Computed values

| crystal | system | functional | remark | nearest Zr-to-vacancy distance (relaxed) [angstrom] | nearest O-to-vacancy distance (relaxed) [angstrom] |
|---|---|---|---|---|---|
| short-circuited Ru(0001)/ZrO2(111)/Ru(0001) capacitor with a polar Pca2_1 film | 6 cation planes thick, hcp Ru strained to fit the film, abrupt single-domain model, polarization counted from cubic fluorite, polarized from bottom to top, with one O vacancy just above cation plane 1 from the bottom (by its place in the cubic fluorite), on a site that is fourfold in the bulk, one per 46 Å², neutral cell | r²SCAN+rVV10 | not checked against measurements | 2.19 | 2.00 |